DFT results

r2SCAN meta-GGA run on a-InGaZnO4 cooled at a rate of 3 × 10¹² K/s, Zn atom (neighbours O at 1.87, 1.96 and 1.98 Å; nearest metal Ga at 2.78 Å; 1.92 Å from the defect) at an O vacancy (charge +1; the missing O was bonded to 2 In and 1 Zn; nearest metals Zn at 1.9 Å, In at 2.0 Å, In at 2.0 Å, Ga at 3.3 Å and Zn at 3.6 Å) (remark: not checked against measurements; a learned potential made the glass; the isotropic part lacks core polarization; this form is never the stable one in HSE06) finished: isotropic ⁶⁷Zn hyperfine coupling = 71.4 MHz, principal ⁶⁷Zn hyperfine value (smallest in size) = 64.9 MHz, principal ⁶⁷Zn hyperfine value (middle in size) = 68.8 MHz, principal ⁶⁷Zn hyperfine value (largest in size) = 80.5 MHz